DFT results

At the DD-PBE0 level, substitutional Cl on the O site in amorphous In-Ga-O (In:Ga = 3:1) (O site, original bond lengths 1.97 Å (Ga) and 2.12, 2.19, 2.32 Å (In), Fermi energy at the CBM, relative to ½Cl2 and ½O2) (remark: a learned potential made the glass; not checked against measurements; one site in one model; includes a lasting rearrangement of the glass) shows a formation energy (charge -1) of 3.14 eV.

According to HISS, N_O in amorphous In-Ga-Zn-O (In:Ga:Zn = 3:1:1) (site average, EF at the conduction-band edge, referenced to ½N2 and ½O2) (remark: a learned potential made the glass; not checked against measurements, and a related check on crystals missed) has a formation energy (charge +1) of 5.78 eV and a formation energy (charge -1) of 3.97 eV.

At the RPBE//rev-vdW-DF2 level, tmm adsorbed on Si-terminated tetragonal WSi2(112) (tmm: trimethylenemethane) (remark: the same calculation in rev-vdW-DF2 missed its lab check) shows a formation energy (against CH4(g) and H2(g)) of 3.81 eV.

According to rev-vdW-DF2, Co(CH3NC(CH3)NCH2) adsorbed on Co/Si-terminated CoSi(100) precovered with 6.8 SiCl per nm² (1.17 nm² surface supercell) (remark: this method missed its lab check on clean surfaces; the layer has a lower arrangement that the search missed) has a formation energy (against Co(s), CH4(g), NH3(g) and H2(g)) of 4.22 eV.

According to r2SCAN+rVV10//rev-vdW-DF2, Hf(CH3NCH2)(N(CH3)2) on HfN(100), mixed Hf/N termination (remark: the same calculation in rev-vdW-DF2 missed its lab check; the program warned about an electronic state) has a formation energy (against Hf(s), CH4(g), NH3(g) and H2(g)) of 1.78 eV.

At the RPBE//rev-vdW-DF2 level, CH3CH(CH2)NC(CH3)NCH(CH3)CH3 on the Al-terminated (001) surface of θ-phase CuAl2 (remark: the same calculation in rev-vdW-DF2 missed its lab check) shows a formation energy (against CH4(g), NH3(g) and H2(g)) of 8.00 eV.

According to optB88-vdW//rev-vdW-DF2, Rh(C2H4)(acac)(ads) on Rh(111) (acac: acetylacetonate) (remark: the same calculation in rev-vdW-DF2 missed its lab check) has a formation energy (against Rh(s), CH4(g), H2O(g) and H2(g)) of 6.18 eV.

At the rev-vdW-DF2 level, CH3C(CH2)CH2(ads) on Mo(110) (remark: this method missed its lab check) shows a formation energy (against CH4(g) and H2(g)) of 1.50 eV.

At the HISS level, a-Al2O3/a-InGaZnO4 interface with a nearby oxygen vacancy (mixed Ga/In coordination (1 Ga, 2 In), 1.5 Å inside a-InGaZnO4 from interface 1, EF at the top of the a-InGaZnO4 valence band, μ set by molecular O2) (remark: one site in one model; the carrier is trapped on other atoms nearby; not checked against measurements) shows a formation energy (charge +1) of 0.89 eV and a formation energy (charge 0) of 4.07 eV.

According to DD-PBE0, F on O's site in amorphous In-Ga-Zn oxide (In:Ga:Zn = 1:3:6) (at an O site originally bonded to Zn at 1.92 Å, Zn at 1.97 Å, Ga at 2.03 Å, In at 2.23 Å, Fermi level at the conduction band minimum, against ½F2 and ½O2) (remark: a learned potential made the glass; not checked against measurements; one site in one model; the ion has left its site, so it's more like an interstitial near a neutral vacancy) has a formation energy (charge -1) of -0.13 eV.

According to HISS, fluorine interstitial (F_i) in a-In-Ga-Zn-O with In:Ga:Zn = 2:1:2 (fluoride site at q = -1, bond lengths F–Zn 1.91 and 2.21 Å, F–In 2.40 Å, EF at the CBM, relative to ½F2) (remark: a learned potential made the glass; not checked against measurements; one site in one model) has a formation energy (charge -1) of -3.82 eV.

At the HSE level, substitutional N on the O site in amorphous Ga-Zn-O (Ga:Zn = 1:1) (O site originally coordinated by three Ga at 1.88, 1.88 and 1.97 Å, Fermi level at the CBM, relative to ½N2 and ½O2) (remark: a learned potential made the glass; not checked against measurements, and a related check on crystals missed; one site in one model) shows a formation energy (charge +1) of 6.12 eV and a formation energy (charge -1) of 2.99 eV.

At the r²SCAN level, fluorine interstitial defect in a-In-Zn-O, In/Zn = 2/1 (fluoride site at q = -1, F–In bond lengths 2.08 and 2.12 Å, Fermi level at the CBM, referenced to ½F2) (remark: a learned potential made the glass; not checked against measurements; one site in one model) shows a formation energy (charge -1) of -3.26 eV.

According to HSE, a single O2 molecule in an interstitial position in low-density (5.24 g/cm³) amorphous InGaZnO4 (site: beside a void, form at q = 0: triplet O2, metal bonds: none on either O, EC − EF = 0 eV, reference: O2(g)) (remark: a learned potential made the glass; not checked against measurements, and a related check on crystals missed; without dispersion; one site in one model) has a formation energy (charge 0) of 0.31 eV, a formation energy (charge -1) of 0.30 eV and a formation energy (charge -2) of 0.11 eV.

At the RPBE//rev-vdW-DF2 level, Ru(CH3NC(CH3)NCH2)(Me-amd)(CO)2 adsorbed on Ru(0001) (Me-amd: N,N'-dimethylacetamidinate) (remark: the same calculation in rev-vdW-DF2 missed its lab check; some starts fell apart, so it may be short-lived) shows a formation energy (against Ru(s), CH4(g), NH3(g), H2O(g) and H2(g)) of 14.52 eV.

According to rev-vdW-DF2, adsorbed Mo(NH2)Br4 on β-phase Mo2N(001) with a mixed Mo–N termination (remark: this method missed its lab check) has a formation energy (against Mo(s), HBr(g), NH3(g) and H2(g)) of -7.61 eV.